Calculated properties

PET-OMat-S (machine-learned potential) gives Hf8 Pt1 Ru3 (space group P4/mmm) a single-crystal elastic constant C44 of 61.31 GPa, a ν_VRH of 0.315, a longitudinal wave speed cL in a polycrystal of 4.083 km s⁻¹, a polycrystalline transverse sound velocity of 2.120 km s⁻¹ and a Debye temperature (elastic) of 265.5 K.
SevenNet-l3i5 (machine-learned potential) gives Cr2 Nb3 (space group I4/mmm) a single-crystal elastic constant C44 of 7.06 GPa and a ν_VRH of 0.452.
MACE-MPA-0 (machine-learned potential) gives As3 Ir4 Mn1 Nd2 (space group P-4m2) a single-crystal elastic constant C44 of 48.77 GPa, a ν_VRH of 0.356, a longitudinal wave speed cL in a polycrystal of 4.136 km s⁻¹, a polycrystalline transverse sound velocity of 1.958 km s⁻¹ and a Debye temperature (elastic) of 248.9 K.
EAM (force field) gives Al6 Co1 Pt1 (space group R3m) (remark: doubtful: it relaxed to a cell whose proportions differ from the given one's by over 8%) a single-crystal elastic constant C44 of 30.50 GPa, a ν_VRH of 0.309, a longitudinal wave speed cL in a polycrystal of 4.669 km s⁻¹, a polycrystalline transverse sound velocity of 2.454 km s⁻¹ and a Debye temperature (elastic) of 327.3 K.